1. Rb2HgF6 (Fm-3m), +1.6% uniaxial strain along [001], other dimensions held: PET-OMat-S (machine-learned potential) strain-induced change in total energy 0.332 meV/atom, σ (uniaxial, tension positive) 0.330 GPa
2. Ba2TiSnO6 (P4/mmm, #123), +1.8% [001]/[110] shear strain: rigid-ion Morse (force field) strain-induced change in total energy 1.515 meV/atom, shear component of the stress tensor 2.010 GPa
3. L12 Pd3Sn (Pm-3m), -3% biaxial strain in the (111) plane: DFT-LDA strain-induced change in total energy 32.84 meV/atom, average of the two in-plane principal stresses (tension taken as positive) -12.29 GPa
4. Ti4PtS10 (C2/m, #12), biaxially strained by +3% in the (001) plane: rev-vdW-DF2 strain-induced change in total energy 14.07 meV/atom, average of the two in-plane principal stresses (tension taken as positive) 4.010 GPa
5. Sc4C3 (I-43d, #220), -2.4% biaxial strain in (110), no Poisson relaxation: r2SCAN-L strain-induced change in total energy 15.97 meV/atom, average of the two in-plane principal stresses (tension taken as positive) -7.748 GPa
6. Bi2TeI (R-3m, #166), biaxially strained by -0.8% in the (0001) plane: r2SCAN+D3(BJ) strain-induced change in total energy 0.824 meV/atom, average of the two in-plane principal stresses (tension taken as positive) -0.428 GPa
7. Sn2Ge13Si (P3m1, #156), +1.8% [0001]/[11-20] shear strain: GFN1-xTB (tight binding) strain-induced change in total energy 0.625 meV/atom, shear component of the stress tensor 0.443 GPa
8. CaPd4O8 (R-3m), +1.5% biaxial strain in the (0001) plane: BEEF-vdW strain-induced change in total energy 4.236 meV/atom, average of the two in-plane principal stresses (tension taken as positive) 2.982 GPa
9. Cd5Se4Te (R3m, #160), +1% biaxial strain in (11-20), no Poisson relaxation: Stillinger-Weber (force field) strain-induced change in total energy 2.148 meV/atom, average of the two in-plane principal stresses (tension taken as positive) 1.172 GPa
10. Bi2Sb2STe5 (R3m, #160), -1% strain applied along the [11-20] axis: rev-vdW-DF2 strain-induced change in total energy 0.508 meV/atom, σ (uniaxial, tension positive) -0.507 GPa
11. Mg2ZrTiO6 (R3, #146), biaxially strained by +1% in the (11-20) plane: SevenNet-0 (machine-learned potential) strain-induced change in total energy 1.805 meV/atom, average of the two in-plane principal stresses (tension taken as positive) 2.538 GPa
12. alpha-Mg2C3, biaxially strained by +2% in the (001) plane: r²SCAN strain-induced change in total energy 6.497 meV/atom, average of the two in-plane principal stresses (tension taken as positive) 4.222 GPa
13. CaPdPO6 (P312, #149), -3.6% biaxial strain in (0001), no Poisson relaxation: TM strain-induced change in total energy 43.18 meV/atom, average of the two in-plane principal stresses (tension taken as positive) -17.43 GPa
14. B20 RuGe (P213), +0.75% uniaxial strain along [001]: GGA-PBEsol strain-induced change in total energy 0.347 meV/atom, σ (uniaxial, tension positive) 1.131 GPa
15. Sr3V2O8 (R-3m), +3% biaxial strain in the (0001) plane, other dimensions held: CHGNet 0.3.0 (machine-learned potential) strain-induced change in total energy 9.249 meV/atom, average of the two in-plane principal stresses (tension taken as positive) 3.031 GPa
16. In4Ga2N3As3 (P3m1), +1.5% biaxial strain in the (0001) plane: PET-OMat-S (machine-learned potential) strain-induced change in total energy 3.044 meV/atom, average of the two in-plane principal stresses (tension taken as positive) 1.560 GPa
17. Ba6MgPbO2 (Fm-3m, #225), biaxially strained by +1% in the (001) plane: PET-MAD-S 1.6 (machine-learned potential) strain-induced change in total energy 1.347 meV/atom, average of the two in-plane principal stresses (tension taken as positive) 0.652 GPa
18. MoReSe4, isolated sheet, +1% uniaxial strain along the shortest lattice vector, other dimensions fixed: PET-OMat-S (machine-learned potential) strain-induced change in total energy 0.514 meV/atom, uniaxial stress (tension positive) 0.575 N/m
19. RhSnTe (P2_1/c, #14), +3% biaxial strain in (010), no Poisson relaxation: GGA-PBEsol strain-induced change in total energy 27.10 meV/atom, average of the two in-plane principal stresses (tension taken as positive) 6.216 GPa
20. PbSnMgTe3 (Imm2), +3% biaxial strain in the (100) plane: MACE-MPA-0 (machine-learned potential) strain-induced change in total energy 11.88 meV/atom, average of the two in-plane principal stresses (tension taken as positive) 1.890 GPa
21. SrGaSiH (P3m1, #156), biaxially strained by -1.2% in the (10-10) plane: rev-vdW-DF2 strain-induced change in total energy 2.004 meV/atom, average of the two in-plane principal stresses (tension taken as positive) -1.413 GPa
22. SrCd2As2 (P-3m1, #164), +1.6% strain applied along the [0001] axis: GGA-PBEsol strain-induced change in total energy 1.232 meV/atom, σ (uniaxial, tension positive) 1.141 GPa
23. Na2H11PO8 (Pmn2_1, #31), -1.5% strain applied along the [100] axis: rVV10 strain-induced change in total energy 0.296 meV/atom, σ (uniaxial, tension positive) -0.659 GPa
24. Mg14Si5O24 (Pbam), +2% biaxial strain in the (001) plane: AM05 strain-induced change in total energy 7.649 meV/atom, average of the two in-plane principal stresses (tension taken as positive) 5.989 GPa
25. Sb4S3Se2Te (P3m1, #156), uniaxially strained by +1.5% along [1-100], zero transverse strain: BEEF-vdW strain-induced change in total energy 1.143 meV/atom, σ (uniaxial, tension positive) 0.764 GPa
26. Co2AuSn (P4/mmm, #123), biaxially strained by +2% in the (100) plane: PET-OMat-S (machine-learned potential) strain-induced change in total energy 7.931 meV/atom, average of the two in-plane principal stresses (tension taken as positive) 4.082 GPa
27. Ag3Mn3VS8 (R-3m, #166), +1.5% biaxial strain in (0001), no Poisson relaxation: SevenNet-l3i5 (machine-learned potential) strain-induced change in total energy 3.766 meV/atom, average of the two in-plane principal stresses (tension taken as positive) 2.095 GPa
28. Hf4AuGeC2 (P-6m2, #187), biaxially strained by +1.5% in the (0001) plane: PET-OMat-S (machine-learned potential) strain-induced change in total energy 5.756 meV/atom, average of the two in-plane principal stresses (tension taken as positive) 3.799 GPa
29. Ge5Si4C (Imm2, #44), +3% biaxial strain in (001), no Poisson relaxation: MACE-MPA-0 (machine-learned potential) strain-induced change in total energy 17.16 meV/atom, average of the two in-plane principal stresses (tension taken as positive) 4.328 GPa
30. Hf2Pt2S3Se5 (P3m1), -1% uniaxial strain along [1-100]: r2SCAN+D3(BJ) strain-induced change in total energy 0.990 meV/atom, σ (uniaxial, tension positive) -1.363 GPa
31. K3BiAs6Se12 (P-3, #147), uniaxially strained by +2% along [1-100], zero transverse strain: PET-OMAD-S+D3(BJ) (machine-learned potential) strain-induced change in total energy 1.598 meV/atom, σ (uniaxial, tension positive) 0.980 GPa
32. Y2C3 (I-43d, #220), uniaxially strained by -3% along [110], zero transverse strain: PET-OMat-S (machine-learned potential) strain-induced change in total energy 7.499 meV/atom, σ (uniaxial, tension positive) -6.423 GPa